r2SCAN+rVV10 with HSE06 band edges run on film of BaZrO3(100) on monoclinic Ga2O3(100) finished: valence band offset Ev(BaZrO3) − Ev(Ga2O3) = 0.241 eV, conduction band offset Ec(BaZrO3) − Ec(Ga2O3) = 0.752 eV
r2SCAN+rVV10 with HSE06 band edges run on film of La2SiO5(100) on TiS3(001) finished: valence band offset Ev(La2SiO5) − Ev(TiS3) = -0.314 eV, conduction band offset Ec(La2SiO5) − Ec(TiS3) = 4.84 eV
r2SCAN+rVV10 with HSE06 band edges run on film of CoAl2O4(100) on tetragonal BaTiO3(100) finished: valence band offset Ev(CoAl2O4) − Ev(BaTiO3) = -0.545 eV, conduction band offset Ec(CoAl2O4) − Ec(BaTiO3) = 1.26 eV
r2SCAN+rVV10 with HSE06 band edges run on film of SrSe(100) on SnO2(100) finished: valence band offset Ev(SrSe) − Ev(SnO2) = 3.06 eV, conduction band offset Ec(SrSe) − Ec(SnO2) = 3.15 eV
r2SCAN+rVV10 with HSE06 band edges run on film of CaF2(111) on La2Pd2O5(100) finished: valence band offset Ev(CaF2) − Ev(La2Pd2O5) = -4.41 eV, conduction band offset Ec(CaF2) − Ec(La2Pd2O5) = 2.22 eV
r2SCAN+rVV10 with HSE06 band edges run on film of Ba4Ta2O9(0001) on Ba2TiO4(010) finished: valence band offset Ev(Ba4Ta2O9) − Ev(Ba2TiO4) = 0.461 eV, conduction band offset Ec(Ba4Ta2O9) − Ec(Ba2TiO4) = 0.296 eV
r2SCAN+rVV10 with HSE06 band edges run on film of trigonal Si3N4(10-10) on Zn2PN3(100) finished: valence band offset Ev(Si3N4) − Ev(Zn2PN3) = 0.362 eV, conduction band offset Ec(Si3N4) − Ec(Zn2PN3) = 2.29 eV
r2SCAN+rVV10 with HSE06 band edges run on film of ferroelectric orthorhombic HfO2(110) on Cu2GeS3(010) finished: valence band offset Ev(HfO2) − Ev(Cu2GeS3) = -3.22 eV, conduction band offset Ec(HfO2) − Ec(Cu2GeS3) = 1.59 eV
r2SCAN+rVV10 with HSE06 band edges run on film of In2O3(100) on CaO2(001) finished: valence band offset Ev(In2O3) − Ev(CaO2) = -0.712 eV, conduction band offset Ec(In2O3) − Ec(CaO2) = -3.22 eV
r2SCAN+rVV10 with HSE06 band edges run on Fm-3m HfO2(111) on P63mc ZnO(0001)A, fit 2 finished: valence band offset Ev(HfO2) − Ev(ZnO) = -0.699 eV, conduction band offset Ec(HfO2) − Ec(ZnO) = 2.21 eV; vs lab value: the interface of ZnO with HfO2: conduction band offset 2.29 eV (HfO2's edge is the higher)
r2SCAN+rVV10 with HSE06 band edges run on film of CsN3(110) on hexagonal MoTe2(0001), coincidence cell 2 finished: valence band offset Ev(CsN3) − Ev(MoTe2) = 0.112 eV, conduction band offset Ec(CsN3) − Ec(MoTe2) = 4.31 eV
r2SCAN+rVV10 with HSE06 band edges run on film of Si2N2O(010) on Ba2PCl(10-14) finished: valence band offset Ev(Si2N2O) − Ev(Ba2PCl) = -2.59 eV, conduction band offset Ec(Si2N2O) − Ec(Ba2PCl) = 2.24 eV
r2SCAN+rVV10 with HSE06 band edges run on film of GdScO3(001) on cubic CdS(110) (remark: 4f levels left out) finished: valence band offset Ev(GdScO3) − Ev(CdS) = -1.04 eV, conduction band offset Ec(GdScO3) − Ec(CdS) = 3.13 eV
r2SCAN+rVV10 with HSE06 band edges run on film of perovskite CaSnO3(001) on hexagonal Si3N4(10-10) finished: valence band offset Ev(CaSnO3) − Ev(Si3N4) = -2.03 eV, conduction band offset Ec(CaSnO3) − Ec(Si3N4) = -3.61 eV
r2SCAN+rVV10 with HSE06 band edges run on film of FeGa3(101) on RuTe2(110), coincidence cell 2 finished: valence band offset Ev(FeGa3) − Ev(RuTe2) = 0.261 eV, conduction band offset Ec(FeGa3) − Ec(RuTe2) = 0.481 eV
r2SCAN+rVV10 with HSE06 band edges run on film of BaNiO3(10-10) on Ta2O5(100) finished: valence band offset Ev(BaNiO3) − Ev(Ta2O5) = 0.694 eV, conduction band offset Ec(BaNiO3) − Ec(Ta2O5) = -0.795 eV
r2SCAN+rVV10 with HSE06 band edges run on film of 4H SiC(10-10) on hexagonal GaN(10-10) finished: valence band offset Ev(SiC) − Ev(GaN) = 0.473 eV, conduction band offset Ec(SiC) − Ec(GaN) = 0.415 eV
r2SCAN+rVV10 with HSE06 band edges run on film of Ta2O5(111) on RbLuO2(10-14) finished: valence band offset Ev(Ta2O5) − Ev(RbLuO2) = -1.49 eV, conduction band offset Ec(Ta2O5) − Ec(RbLuO2) = -1.98 eV
r2SCAN+rVV10 with HSE06 band edges run on film of ZnIn2Te4(100) on SnSe(010) [Cmcm] finished: valence band offset Ev(ZnIn2Te4) − Ev(SnSe) = -1.38 eV, conduction band offset Ec(ZnIn2Te4) − Ec(SnSe) = -0.421 eV
r2SCAN+rVV10 with HSE06 band edges run on film of Te2O5(001) on hexagonal GaN(10-10) finished: valence band offset Ev(Te2O5) − Ev(GaN) = -1.35 eV, conduction band offset Ec(Te2O5) − Ec(GaN) = -1.21 eV
r2SCAN+rVV10 with HSE06 band edges run on P41212 TeO2(100) on P63mc MgTe(10-10) finished: valence band offset Ev(TeO2) − Ev(MgTe) = -1.68 eV, conduction band offset Ec(TeO2) − Ec(MgTe) = -0.670 eV
r2SCAN+rVV10 with HSE06 band edges run on film of KMgH3(110) on BaMg2Bi2(10-11) finished: valence band offset Ev(KMgH3) − Ev(BaMg2Bi2) = -2.89 eV, conduction band offset Ec(KMgH3) − Ec(BaMg2Bi2) = 0.160 eV
r2SCAN+rVV10 with HSE06 band edges run on F-43m TbNiSb(110) on P63/mmc MoTe2(0001) (remark: 4f levels left out) finished: valence band offset Ev(TbNiSb) − Ev(MoTe2) = 0.742 eV, conduction band offset Ec(TbNiSb) − Ec(MoTe2) = -0.0192 eV
r2SCAN+rVV10 with HSE06 band edges run on film of InP(111)B on InSe(0001) [P-6m2] finished: valence band offset Ev(InP) − Ev(InSe) = 0.973 eV, conduction band offset Ec(InP) − Ec(InSe) = 1.25 eV